DFT-LDA run on ordered Sn0.5Ge0.5BiSbTe4 (C2/m, no. 12) (remark: doubtful: it includes the strain energy of another functional's geometry) finished: energy of mixing from GeBiSbTe4 and SnBiSbTe4 in the C2/m structure = 4.106 meV/atom